DFT results

Compound  Symmetry  System  Method  Quadrupole splitting ΔEQ of Ir [mm/s]  Electric field gradient Vzz at Ir [×10²¹ V/m²]  EFG asymmetry parameter η at the Ir site
WFe2Ir  P4/mmm  193Ir Mössbauer spectrum  DFT-r2SCAN  1.70  11.0  0.00
orthorhombic Ga₂IrCa₃  Pnma, orthorhombic  193Ir nuclear gamma resonance (NGR) spectrum  DFT-r2SCAN  2.21  13.9  0.41